MgLa₂Rh₄Si₃ (space group P4̄m2) | mTASK | electronic density of states near the Fermi level (within about 0.4 eV): 0.508 states/eV per atom
Zr₂TiC (space group P6̄m2), N on the C site, 1 in 8 | DFT-HSE06 (remark: doubtful: the average over energy may be far from the value at the Fermi level itself, and can even change the other way) | electronic density of states near the Fermi level (within about 0.4 eV): 0.541 states/eV per atom